How well do first-principles methods describe FeAl6 (Cmcm)?

Density: calculated: DFT (PBEsol) 3.501 g/cm³; r2SCAN meta-GGA 3.52 g/cm³; OFR2 3.53 g/cm³; revTPSS 3.51 g/cm³ | expt.: 3.45 g/cm³ (orthorhombic); 3.407 g/cm³ (X-ray)